Relaxed structures from a DFT study of interstitial H in amorphous In-Ga-Sn-Zn oxide (In:Ga:Sn:Zn = 2:1:1:2)

They can include metastable forms and reference structures, such as a clean host or a free molecule. Learned potentials proposed many of the starting structures, and made any amorphous part.

A periodic cell (Ga10HIn20O85Sn10Zn20, charge +1), relaxed in HSE06:
146
Lattice="12.1197 0 0 0 12.1197 0 0 0 12.1197" pbc="T T T"
In 7.68 11.127 0.142
O 6.903 7.136 0.232
Ga 8.792 7.285 0.16
Zn 2.356 0.121 0.324
In 1.5 3.112 0.289
O 4.633 5.338 0.466
O 9 9.289 0.465
Zn 0.357 6.674 0.628
Zn 5.572 8.408 0.617
O 7.021 0.985 0.701
O 4.382 11.825 0.716
Zn 5.092 1.612 0.78
O 11.611 2.97 0.76
O 2.246 6.845 1.232
O 2.243 10.173 1.26
Zn 8.369 3.01 1.432
O 6.893 4.452 1.596
O 11.875 8.238 1.704
O 9.604 1.371 1.836
Ga 0.409 9.995 1.772
O 9.285 6.825 1.875
Ga 4.996 4.356 1.995
O 10.991 11.03 2.02
Zn 2.71 8.465 2.058
O 2.081 3.788 2.163
Ga 11.155 3.983 2.184
Ga 9.413 10.018 2.173
O 7.788 10.835 2.191
O 4.729 8.837 2.298
Zn 4.16 10.772 2.301
O 4.784 2.608 2.392
O 11.927 5.645 2.383
Zn 7.949 0.573 2.635
O 9.4 4.138 2.717
O 1.216 0.936 2.764
Zn 2.043 5.703 2.844
Zn 7.9 5.734 2.76
In 11.157 0.776 3.095
Sn 10.847 7.26 3.127
O 4.286 5.547 3.211
Sn 1.509 2.712 3.715
O 11.608 2.95 3.731
O 9.794 9.028 3.65
O 0.993 10.111 3.687
O 6.81 7.079 3.841
Zn 4.949 1.404 3.912
Sn 4.835 7.585 3.92
O 2.746 7.744 3.908
O 4.082 11.787 3.915
O 7.029 1.265 4.184
O 9.324 11.901 4.3
O 9.65 6.464 4.596
In 1.862 11.898 4.576
O 1.848 4.551 4.653
O 12.066 7.571 4.73
In 9.769 4.341 4.788
O 7.557 4.592 4.813
Zn 8.344 8.058 4.772
O 11.84 0.227 5.032
In 3.906 4.544 5.077
Sn 1.495 8.817 5.21
In 10.612 10.521 5.236
O 2.284 1.764 5.267
O 4.858 2.77 5.33
Zn 6.795 2.938 5.368
O 4.921 8.922 5.42
O 4.832 6.319 5.582
Zn 4.723 10.832 5.591
Sn 8.05 0.319 5.728
Ga 6.679 5.978 5.677
O 2.59 10.458 5.981
O 9.614 2.843 6.186
O 11.341 5.092 6.2
Zn 11.046 1.465 6.296
O 9.465 9.049 6.26
O 12.112 9.7 6.347
O 6.88 10.912 6.274
In 10.804 7.274 6.432
O 7.443 7.404 6.505
In 1.168 4.503 6.678
O 2.086 7.557 6.691
Zn 4.033 7.812 6.72
O 7.012 1.599 6.844
O 9.672 0.089 7.029
Zn 3.826 2.04 6.967
O 4.445 0.07 7.09
O 3.231 4.289 7.07
O 6.329 5.005 7.321
O 0.032 2.735 7.499
In 7.796 9.322 7.468
In 10.321 4.099 7.787
O 9.645 6.245 7.924
In 2.837 11.227 8.125
O 0.735 11.803 8.127
Ga 0.004 9.984 8.171
In 6.195 0.004 8.273
Zn 7.09 2.9 8.323
O 11.77 7.937 8.271
O 5.118 3 8.5
Sn 4.575 5.01 8.48
O 1.062 5.579 8.456
In 7.658 6.168 8.502
O 4.117 7.029 8.46
Ga 1.502 7.476 8.493
O 2.699 1.429 8.674
O 1.732 9.46 8.805
O 8.503 4.07 8.938
O 7.795 10.874 8.86
Sn 0.675 1.469 8.974
O 7.308 8.126 9.12
O 4.761 10.207 9.072
Sn 9.408 12.084 9.095
O 10.592 10.361 9.152
O 7.873 1.297 9.329
Zn 10.716 6.806 9.47
O 10.864 1.295 9.667
In 5.361 8.207 9.711
O 10.975 4.706 9.815
O 5.977 5.814 9.886
O 3.346 4.599 10.046
Ga 0.769 4.666 9.988
O 5.346 0.67 10.168
In 3.987 2.465 10.168
O 1.03 2.881 10.311
O 1.608 7.36 10.409
Ga 9.387 4.153 10.592
O 2.734 11.225 10.673
Sn 4.683 11.11 10.932
Zn 7.238 1.848 11.04
In 1.981 9.307 11.004
O 10.29 7.549 11.138
In 10.458 9.651 11.112
O 9.424 11.698 11.225
O 5.909 3.222 11.349
O 8.468 5.49 11.39
O 4.052 8.224 11.36
In 3.074 6.202 11.486
O 6.157 9.956 11.567
O 9.03 2.753 11.673
O 1.106 5.125 11.729
Sn 6.462 5.173 11.741
O 0.197 10.014 11.831
H 0.28 11.618 11.752
O 0.438 0.468 11.914
In 10.587 1.308 11.943
O 3.169 1.951 12.016

A periodic cell (Ga10HIn20O85Sn10Zn20, charge +1), relaxed in r2SCAN:
146
Lattice="12.1197 0 0 0 12.1197 0 0 0 12.1197" pbc="T T T"
Ga 8.766 7.273 0.149
In 7.646 11.137 0.113
O 6.878 7.12 0.235
In 1.496 3.084 0.282
Zn 2.332 0.069 0.42
O 4.608 5.333 0.469
O 8.943 9.285 0.456
Zn 0.351 6.693 0.599
Zn 5.546 8.387 0.595
O 6.994 1.005 0.703
O 11.594 2.971 0.736
O 4.398 11.782 0.748
Zn 5.062 1.602 0.787
O 2.152 10.147 1.102
O 2.232 6.928 1.246
Zn 8.338 2.99 1.427
O 6.873 4.427 1.598
O 11.798 8.239 1.633
Ga 0.344 9.985 1.678
O 9.581 1.365 1.81
O 9.25 6.803 1.865
Ga 4.964 4.343 1.991
O 10.948 11.034 1.993
O 2.109 3.836 2.127
Zn 2.702 8.579 2.082
Ga 11.142 3.991 2.158
Ga 9.357 10.026 2.165
O 7.711 10.839 2.187
O 4.758 8.853 2.293
O 4.739 2.597 2.405
O 11.926 5.648 2.367
Zn 4.537 10.789 2.358
Zn 7.927 0.589 2.614
O 1.248 0.933 2.673
O 9.385 4.125 2.702
Zn 7.879 5.71 2.767
Zn 2.022 5.756 2.835
In 11.151 0.78 3.07
Sn 10.821 7.261 3.101
O 4.297 5.559 3.207
O 9.766 9.035 3.637
O 1.049 10.085 3.595
Sn 1.539 2.72 3.663
O 11.622 2.937 3.696
O 6.822 7.079 3.848
Zn 4.958 1.425 3.937
Sn 4.84 7.574 3.918
O 2.756 7.738 3.885
O 4.169 11.782 3.92
O 7.032 1.303 4.163
O 9.32 11.914 4.255
In 1.901 11.879 4.496
O 1.841 4.567 4.624
O 9.638 6.466 4.595
O 12.073 7.56 4.69
In 9.778 4.327 4.776
O 7.561 4.601 4.799
Zn 8.336 8.058 4.779
O 11.871 0.211 4.994
In 3.901 4.55 5.066
O 2.32 1.747 5.208
Sn 1.497 8.816 5.182
In 10.589 10.536 5.24
O 4.869 2.78 5.347
Zn 6.802 2.965 5.378
O 4.936 8.927 5.422
O 4.827 6.322 5.605
Zn 4.763 10.837 5.614
Sn 8.06 0.355 5.707
Ga 6.678 5.973 5.691
O 2.599 10.46 5.948
O 9.62 2.794 6.159
O 11.336 5.073 6.176
O 9.453 9.041 6.249
Zn 11.095 1.448 6.272
O 12.106 9.684 6.32
O 6.884 10.931 6.261
In 10.815 7.268 6.415
O 7.431 7.399 6.531
In 1.164 4.5 6.66
O 2.084 7.545 6.669
Zn 4.032 7.836 6.724
O 7.002 1.62 6.834
O 9.693 0.07 6.99
Zn 3.822 2.049 6.965
O 4.44 0.088 7.067
O 3.221 4.263 7.065
O 6.336 4.978 7.325
O 0.041 2.718 7.484
In 7.792 9.325 7.475
In 10.328 4.064 7.784
O 9.662 6.225 7.91
In 2.826 11.231 8.11
O 0.699 11.796 8.096
Ga 12.111 9.969 8.155
In 6.181 0.016 8.27
Zn 7.068 2.925 8.309
O 11.77 7.939 8.267
O 1.053 5.59 8.441
O 5.1 2.989 8.504
Sn 4.554 5.009 8.481
In 7.675 6.16 8.519
O 4.074 7.039 8.462
Ga 1.518 7.482 8.487
O 2.694 1.412 8.654
O 1.731 9.459 8.789
O 8.503 4.06 8.936
O 7.775 10.874 8.874
Sn 0.667 1.451 8.992
O 4.76 10.21 9.039
O 10.548 10.351 9.091
Sn 9.394 12.095 9.067
O 7.343 8.126 9.157
O 7.851 1.311 9.306
Zn 10.734 6.783 9.461
O 10.829 1.335 9.644
In 5.37 8.206 9.707
O 10.991 4.696 9.819
O 5.952 5.824 9.88
O 3.306 4.604 10.047
Ga 0.806 4.68 9.987
O 5.344 0.666 10.188
In 3.957 2.449 10.176
O 1.061 2.889 10.3
O 1.567 7.368 10.416
Ga 9.398 4.143 10.594
O 2.706 11.258 10.652
Sn 4.65 11.093 10.927
Zn 7.204 1.847 11.018
In 1.936 9.329 11.023
O 10.259 7.53 11.119
In 10.374 9.634 11.053
O 9.398 11.701 11.198
O 5.871 3.211 11.342
O 8.451 5.486 11.366
O 4.04 8.23 11.351
In 3.054 6.227 11.506
O 6.142 9.927 11.539
O 8.994 2.744 11.664
O 1.102 5.13 11.745
Sn 6.444 5.157 11.739
H 0.265 11.64 11.665
O 0.443 0.496 11.831
O 0.101 10.057 11.753
In 10.569 1.3 11.929
O 3.169 1.898 12.04

A periodic cell (Ga10HIn20O85Sn10Zn20, charge +1), relaxed in HSE06:
146
Lattice="12.1197 0 0 0 12.1197 0 0 0 12.1197" pbc="T T T"
Ga 8.757 7.284 0.146
In 7.654 11.141 0.135
O 6.88 7.117 0.231
In 1.497 3.096 0.274
Zn 2.33 0.072 0.396
O 4.62 5.326 0.462
O 8.953 9.302 0.468
Zn 5.545 8.386 0.587
O 7.001 0.993 0.706
O 11.604 2.978 0.739
Zn 0.398 6.649 0.666
O 4.372 11.79 0.747
Zn 5.064 1.604 0.779
O 2.143 10.104 1.083
O 2.273 6.892 1.249
Zn 8.37 3.012 1.419
O 6.882 4.436 1.593
O 11.824 8.217 1.649
Ga 0.346 9.969 1.674
O 9.605 1.361 1.814
O 9.265 6.817 1.857
Ga 4.986 4.345 1.987
O 10.96 11.01 2.031
O 2.078 3.807 2.139
Zn 2.697 8.555 2.09
Ga 11.161 3.978 2.175
Ga 9.362 10.021 2.174
O 7.727 10.844 2.196
O 4.75 8.843 2.296
O 4.753 2.602 2.395
O 11.921 5.643 2.392
Zn 4.521 10.785 2.355
Zn 7.954 0.586 2.63
O 1.241 0.925 2.702
O 9.405 4.129 2.71
Zn 7.886 5.726 2.746
Zn 2.086 5.725 2.844
In 11.173 0.767 3.059
Sn 10.825 7.261 3.105
O 4.291 5.538 3.211
O 9.764 9.024 3.638
O 1.091 10.076 3.592
Sn 1.53 2.704 3.678
O 11.628 2.924 3.704
O 6.804 7.073 3.832
Zn 4.957 1.428 3.93
Sn 4.834 7.571 3.916
O 2.756 7.727 3.901
O 4.17 11.779 3.921
O 7.039 1.29 4.176
O 9.309 11.901 4.281
In 1.893 11.873 4.507
O 1.855 4.536 4.643
O 9.644 6.467 4.584
O 12.055 7.592 4.699
In 9.766 4.347 4.776
O 7.56 4.598 4.805
Zn 8.333 8.054 4.764
O 11.853 0.211 4.987
In 3.907 4.537 5.079
O 2.326 1.73 5.198
Sn 1.494 8.823 5.185
In 10.582 10.534 5.237
O 4.873 2.778 5.35
Zn 6.81 2.949 5.376
O 4.918 8.914 5.412
O 4.829 6.311 5.582
Zn 4.746 10.826 5.612
Sn 8.037 0.323 5.713
Ga 6.676 5.974 5.676
O 2.592 10.462 5.954
O 9.623 2.843 6.166
O 11.345 5.097 6.181
O 6.874 10.907 6.248
Zn 11.062 1.465 6.252
O 9.457 9.048 6.253
O 12.109 9.714 6.313
In 10.803 7.276 6.409
O 7.433 7.405 6.496
In 1.168 4.519 6.667
O 2.069 7.566 6.679
Zn 4.017 7.806 6.706
O 7.009 1.597 6.842
O 9.67 0.098 6.996
Zn 3.838 2.041 6.976
O 4.442 0.07 7.098
O 3.225 4.284 7.071
O 6.33 4.994 7.317
O 0.035 2.737 7.473
In 7.786 9.324 7.454
In 10.324 4.098 7.773
O 9.636 6.234 7.89
Ga 12.109 9.996 8.144
In 2.823 11.231 8.121
O 0.724 11.815 8.105
O 11.756 7.947 8.249
In 6.181 0.013 8.287
Zn 7.082 2.911 8.315
O 1.056 5.593 8.45
O 4.109 7.021 8.445
O 5.11 2.994 8.505
Sn 4.568 5.006 8.481
In 7.656 6.169 8.495
Ga 1.49 7.495 8.488
O 2.692 1.436 8.662
O 1.709 9.473 8.794
O 7.785 10.883 8.834
O 8.508 4.068 8.928
Sn 0.669 1.479 8.957
O 7.294 8.128 9.105
O 4.748 10.211 9.066
O 10.557 10.378 9.093
Sn 9.394 12.103 9.063
O 7.852 1.304 9.32
Zn 10.706 6.802 9.438
O 10.853 1.307 9.647
In 5.346 8.212 9.686
O 10.975 4.719 9.809
O 5.977 5.802 9.875
O 3.337 4.603 10.047
Ga 0.777 4.681 9.986
O 5.334 0.661 10.189
In 3.972 2.459 10.172
O 1.025 2.891 10.296
O 1.596 7.38 10.405
Ga 9.386 4.153 10.584
O 2.71 11.241 10.659
Sn 4.648 11.099 10.936
Zn 7.221 1.847 11.037
O 10.159 7.582 11.048
In 1.915 9.333 11.023
In 10.357 9.659 11.046
O 9.384 11.709 11.194
O 5.885 3.212 11.347
O 4.06 8.209 11.339
O 8.451 5.466 11.401
In 3.071 6.224 11.489
O 6.136 9.96 11.568
O 9.019 2.746 11.658
O 1.119 5.129 11.731
Sn 6.447 5.158 11.734
H 0.242 11.626 11.712
O 0.081 10.038 11.757
O 0.417 0.467 11.913
In 10.577 1.308 11.921
O 3.156 1.914 12.018

A periodic cell (Ga10HIn20O85Sn10Zn20, charge +1), relaxed in r2SCAN:
146
Lattice="12.1197 0 0 0 12.1197 0 0 0 12.1197" pbc="T T T"
O 3.085 1.855 0.026
In 7.677 11.21 0.05
Ga 8.786 7.327 0.16
In 1.348 3.1 0.263
Zn 1.906 0.081 0.404
O 6.905 7.128 0.358
O 8.902 9.33 0.43
Zn 0.15 6.831 0.529
O 4.544 5.426 0.585
Zn 5.562 8.411 0.594
O 6.91 1.005 0.705
O 11.41 3.208 0.668
O 4.503 11.658 0.949
Zn 4.907 1.47 0.981
O 2.098 7.266 1.114
Zn 8.266 3.036 1.5
O 6.812 4.468 1.637
O 11.573 8.254 1.671
Ga 0.132 9.97 1.747
O 9.426 1.397 1.754
O 9.257 6.706 1.825
O 1.937 10.635 1.801
O 10.735 11.09 1.828
Zn 2.762 8.853 2.017
O 2.031 3.945 2.086
Ga 4.888 4.365 2.059
O 0.853 1.093 2.248
Ga 11.031 4.114 2.197
Ga 9.222 10.045 2.183
O 7.54 10.864 2.174
O 4.766 8.875 2.295
O 11.932 5.713 2.421
O 4.772 2.625 2.491
Zn 5.405 10.772 2.452
Zn 1.984 5.929 2.64
Zn 7.708 0.642 2.651
O 9.284 4.174 2.799
Zn 7.828 5.763 2.808
In 10.893 0.874 3.119
Sn 10.735 7.23 3.175
O 4.108 5.549 3.26
Sn 1.399 2.701 3.505
O 9.551 8.964 3.596
O 11.508 2.992 3.668
O 2.643 7.77 3.748
O 0.269 9.931 3.706
O 6.733 7.069 3.815
In 1.637 11.705 3.777
Sn 4.765 7.569 3.916
Zn 4.54 1.437 4.029
O 5.256 11.805 4.019
O 7.606 1.709 4.189
O 9.428 11.851 4.277
O 2.589 1.388 4.382
O 9.567 6.4 4.652
O 12.016 0.312 4.827
O 1.715 4.262 4.803
O 11.99 7.462 4.815
Zn 8.226 8.11 4.819
In 9.605 4.233 4.909
O 7.461 4.636 5.022
Sn 1.394 8.796 5.114
In 10.695 10.382 5.064
O 2.562 10.459 5.135
In 3.759 4.575 5.154
Zn 6.63 2.939 5.324
O 4.913 8.979 5.38
H 6.729 11.137 5.375
O 4.729 2.778 5.456
Zn 4.41 10.864 5.483
O 4.779 6.326 5.63
Sn 8.489 0.766 5.785
Ga 6.639 6.052 5.87
O 9.535 2.553 6.136
O 9.64 8.973 6.226
O 7.291 11.167 6.172
O 0.142 9.925 6.354
O 11.047 4.868 6.511
In 10.725 7.072 6.497
O 7.272 7.651 6.454
O 2.169 7.674 6.593
Zn 11.848 0.716 6.654
Zn 4.118 7.907 6.728
In 1.033 4.312 6.776
O 6.952 1.628 6.875
O 4.368 0.021 7.096
O 9.936 0.067 7.109
Zn 4.039 2.084 7.22
O 3.186 4.257 7.172
O 6.295 5.176 7.537
O 0.219 2.482 7.555
In 8.285 8.994 7.777
In 10.37 3.329 7.929
O 9.39 6.936 8.155
O 11.876 7.942 8.211
Ga 0.014 9.921 8.166
O 0.66 11.896 8.199
In 6.243 12.026 8.208
Zn 7.061 2.897 8.343
O 1.086 5.608 8.375
Ga 1.629 7.454 8.371
O 3.961 7.128 8.475
In 2.881 11.389 8.451
O 5.108 3.055 8.616
Sn 4.484 5.084 8.564
O 1.804 9.554 8.767
O 7.876 10.788 8.782
O 2.725 1.377 8.922
O 8.568 4.015 8.879
In 7.656 6.082 8.902
Sn 9.424 12.078 9.095
O 4.738 10.327 9.171
O 10.628 10.318 9.214
O 7.811 1.222 9.341
Sn 0.676 1.418 9.422
O 7.268 8.103 9.36
O 10.665 1.615 9.495
Zn 10.772 6.899 9.499
In 5.293 8.298 9.708
O 10.953 4.807 9.762
Ga 0.747 4.896 10.013
O 5.767 5.943 10.038
O 3.305 4.66 10.15
O 5.339 0.698 10.227
O 1.118 3.137 10.268
O 1.605 7.319 10.271
In 3.993 2.533 10.355
Ga 9.418 4.2 10.599
In 1.989 9.235 10.916
O 2.696 11.211 10.869
Zn 7.124 1.887 11.033
O 8.359 5.617 11.119
Sn 4.669 11.183 11.116
In 10.533 9.719 11.234
O 9.472 11.752 11.197
O 10.423 7.551 11.264
O 0.385 0.853 11.422
O 5.855 3.307 11.361
O 3.994 8.314 11.388
In 3.006 6.269 11.563
O 6.179 9.947 11.552
O 8.892 2.842 11.669
Sn 6.376 5.225 11.829
O 1.022 5.267 11.799
O 0.318 9.928 11.916
In 10.513 1.408 11.986

A periodic cell (Ga10HIn20O85Sn10Zn20, charge +1), relaxed in HSE06:
146
Lattice="12.1197 0 0 0 12.1197 0 0 0 12.1197" pbc="T T T"
O 3.077 1.87 0.015
In 7.679 11.211 0.075
Ga 8.765 7.38 0.162
In 1.366 3.123 0.258
O 6.905 7.126 0.345
Zn 1.883 0.088 0.402
O 8.903 9.374 0.464
O 4.553 5.407 0.584
Zn 0.254 6.768 0.649
Zn 5.558 8.412 0.591
O 6.93 0.999 0.702
O 11.442 3.193 0.688
Zn 4.912 1.473 0.97
O 4.519 11.664 0.952
O 2.168 7.218 1.144
Zn 8.313 3.063 1.491
O 6.83 4.476 1.623
O 11.601 8.22 1.67
Ga 0.128 9.951 1.742
O 9.459 1.405 1.755
O 9.269 6.723 1.806
O 1.927 10.603 1.804
O 10.748 11.085 1.842
Zn 2.774 8.837 2.044
O 2.022 3.924 2.1
Ga 4.918 4.362 2.062
O 0.868 1.066 2.243
Ga 11.06 4.093 2.219
Ga 9.224 10.072 2.206
O 7.546 10.885 2.197
O 4.774 8.866 2.307
O 4.799 2.624 2.482
O 11.934 5.702 2.452
Zn 5.409 10.774 2.466
Zn 7.735 0.663 2.642
Zn 2.069 5.897 2.677
O 9.312 4.184 2.81
Zn 7.833 5.792 2.773
In 10.916 0.861 3.118
Sn 10.734 7.227 3.172
O 4.126 5.526 3.273
Sn 1.409 2.671 3.504
O 9.561 8.959 3.588
O 11.537 2.962 3.663
O 0.26 9.915 3.708
O 6.725 7.077 3.776
O 2.656 7.749 3.777
In 1.633 11.685 3.767
Sn 4.776 7.568 3.925
Zn 4.545 1.434 4.02
O 5.247 11.793 4.041
O 7.608 1.698 4.197
O 9.463 11.856 4.289
O 2.598 1.362 4.351
O 9.568 6.404 4.638
O 12.043 0.319 4.817
O 1.736 4.213 4.823
O 11.973 7.473 4.819
Zn 8.214 8.108 4.785
In 9.581 4.256 4.916
O 7.457 4.642 5.058
Sn 1.381 8.791 5.115
O 2.553 10.435 5.104
In 10.696 10.363 5.059
In 3.767 4.559 5.167
Zn 6.642 2.931 5.333
H 6.691 11.253 5.331
O 4.889 8.958 5.388
O 4.736 2.774 5.459
Zn 4.394 10.845 5.492
O 4.788 6.309 5.618
Sn 8.5 0.769 5.78
Ga 6.637 6.05 5.904
O 9.532 2.566 6.11
O 7.269 11.215 6.114
O 9.635 8.976 6.226
O 7.258 7.67 6.407
O 0.136 9.931 6.352
O 11.043 4.876 6.507
In 10.706 7.079 6.491
Zn 11.857 0.712 6.647
O 2.136 7.688 6.609
Zn 4.081 7.869 6.715
In 1.033 4.316 6.779
O 6.974 1.63 6.886
O 4.367 0.008 7.131
O 9.931 0.101 7.111
Zn 4.066 2.071 7.222
O 3.19 4.28 7.177
O 0.215 2.499 7.554
O 6.29 5.201 7.57
In 8.255 8.973 7.748
In 10.365 3.318 7.898
O 9.345 6.929 8.122
O 11.852 7.95 8.212
Ga 0.011 9.939 8.163
O 0.674 11.917 8.195
In 6.254 12.028 8.202
Zn 7.066 2.888 8.357
O 1.078 5.602 8.379
Ga 1.591 7.451 8.377
O 3.96 7.109 8.471
In 2.88 11.405 8.498
O 5.107 3.059 8.616
Sn 4.478 5.081 8.575
O 7.888 10.79 8.715
O 1.786 9.577 8.78
O 8.587 4.001 8.858
In 7.641 6.086 8.938
O 2.709 1.38 8.954
Sn 9.42 12.082 9.085
O 4.716 10.322 9.201
O 10.648 10.366 9.221
O 7.207 8.104 9.308
O 7.799 1.199 9.353
Sn 0.66 1.427 9.418
O 10.656 1.618 9.47
Zn 10.723 6.909 9.48
In 5.252 8.295 9.692
O 10.94 4.849 9.782
Ga 0.721 4.899 10.016
O 5.742 5.944 10.054
O 5.323 0.687 10.23
O 3.312 4.641 10.155
O 1.069 3.14 10.278
O 1.627 7.323 10.269
In 4.005 2.525 10.353
Ga 9.409 4.198 10.575
In 1.974 9.238 10.908
O 2.704 11.194 10.901
Zn 7.141 1.886 11.048
O 8.32 5.589 11.087
Sn 4.672 11.181 11.13
O 10.267 7.644 11.172
In 10.515 9.75 11.227
O 9.452 11.764 11.189
O 0.361 0.83 11.392
O 5.868 3.306 11.353
O 3.991 8.309 11.386
In 3.03 6.264 11.546
O 6.182 9.967 11.57
O 8.925 2.846 11.666
Sn 6.372 5.221 11.823
O 1.051 5.267 11.792
O 0.301 9.897 11.913
In 10.524 1.412 11.982

A periodic cell (Ga10HIn20O85Sn10Zn20, charge +1), relaxed in r2SCAN:
146
Lattice="12.1197 0 0 0 12.1197 0 0 0 12.1197" pbc="T T T"
In 7.663 11.166 0.134
Zn 2.1 0.071 0.153
Ga 8.788 7.257 0.205
In 1.454 3.155 0.271
O 6.882 7.102 0.36
O 8.997 9.249 0.419
O 4.576 5.349 0.495
Zn 0.117 6.824 0.495
Zn 5.575 8.441 0.615
O 7.079 1.056 0.669
Zn 5.09 1.617 0.733
O 4.583 11.824 0.653
O 11.566 3.014 0.77
O 2.058 7.029 1.197
O 2.256 10.379 1.243
Zn 8.281 2.951 1.438
O 6.853 4.436 1.604
Ga 0.401 10.01 1.711
O 9.594 1.392 1.791
O 11.722 8.308 1.775
O 10.997 11.078 1.95
Ga 4.933 4.356 2.016
O 9.211 6.819 1.962
Zn 2.65 8.589 2.095
Ga 9.469 9.974 2.134
O 2.069 3.906 2.155
Ga 11.066 4.003 2.207
O 7.856 10.842 2.171
Zn 4.122 10.852 2.203
O 4.703 2.599 2.328
O 4.684 8.884 2.275
O 11.851 5.672 2.38
Zn 7.974 0.561 2.694
O 1.173 0.985 2.677
O 9.317 4.129 2.778
Zn 7.805 5.726 2.817
Zn 1.815 5.833 2.8
In 11.112 0.822 3.135
O 4.33 5.589 3.234
Sn 10.785 7.258 3.209
O 1.121 10.012 3.578
Sn 1.487 2.756 3.677
O 11.568 2.96 3.738
O 9.795 9.059 3.69
Zn 5.031 1.449 3.844
O 4.088 11.855 3.847
O 6.816 7.15 3.933
Sn 4.819 7.627 3.908
O 2.729 7.704 3.888
O 7.09 1.541 4.107
O 9.354 0 4.256
In 1.909 11.88 4.414
O 1.697 4.575 4.699
O 7.501 4.689 4.835
O 9.649 6.508 4.793
O 0.024 7.383 4.758
In 9.666 4.298 4.874
Zn 8.224 8.114 4.949
O 11.914 12.11 4.949
In 3.767 4.677 5.078
O 4.7 2.835 5.221
Sn 1.455 8.806 5.194
In 10.427 10.537 5.221
O 2.136 1.755 5.279
Zn 6.59 3.109 5.362
O 4.945 9.039 5.378
Zn 4.723 10.935 5.514
O 4.792 6.395 5.634
Sn 8.305 0.87 5.738
Ga 6.627 6.031 5.778
O 2.483 10.5 5.966
H 7.458 10.572 6.019
O 6.911 11.391 6.025
O 9.418 2.62 6.077
O 8.857 9.515 6.118
O 11.885 9.529 6.311
O 11.1 4.811 6.481
In 10.987 6.979 6.519
Zn 11.736 0.789 6.649
O 2.192 7.629 6.649
In 1.077 4.221 6.726
Zn 4.137 7.959 6.744
O 6.876 1.778 6.827
O 7.315 7.388 6.763
Zn 3.814 2.076 6.908
O 4.403 0.119 7.011
O 9.78 0.1 7.049
O 3.186 4.214 7.068
O 6.27 4.927 7.36
O 0.144 2.463 7.556
In 10.327 3.307 7.919
O 9.535 7 8.11
In 8.477 8.982 8.054
Ga 12.08 9.845 8.14
In 2.813 11.238 8.086
O 0.451 11.775 8.123
In 6.198 0.021 8.151
Zn 6.97 3.014 8.319
O 1.122 5.55 8.34
O 11.927 7.845 8.286
Ga 1.682 7.42 8.432
O 4.992 2.979 8.518
Sn 4.485 5.012 8.504
O 4.062 7.074 8.463
In 7.656 6.111 8.587
O 2.609 1.217 8.774
O 1.73 9.507 8.756
O 7.764 10.842 8.771
O 8.554 4.096 8.86
O 4.763 10.201 9.004
O 10.411 10.112 9.072
Sn 9.346 12.073 9.071
O 7.831 1.322 9.234
Sn 0.65 1.278 9.4
O 10.654 1.532 9.471
O 7.42 8.01 9.541
Zn 10.825 6.799 9.556
O 10.984 4.729 9.717
In 5.394 8.232 9.712
O 5.911 5.786 9.894
Ga 0.817 4.769 9.951
O 5.36 0.684 10.094
O 3.28 4.631 10.086
In 3.887 2.423 10.182
O 1.131 3.007 10.248
O 1.666 7.323 10.316
Ga 9.427 4.214 10.582
O 2.751 11.202 10.641
In 2.042 9.268 10.947
Sn 4.716 11.121 10.884
Zn 7.202 1.871 10.964
In 10.525 9.63 11.157
O 9.463 11.685 11.16
O 5.856 3.216 11.346
O 8.437 5.561 11.299
O 0.39 0.68 11.38
O 10.526 7.418 11.351
O 4.049 8.249 11.368
O 6.205 9.923 11.494
O 8.998 2.803 11.631
In 3.009 6.229 11.57
O 1.018 5.2 11.736
Sn 6.417 5.179 11.767
O 0.275 9.858 11.844
In 10.56 1.329 11.964
O 3.078 1.869 12.035
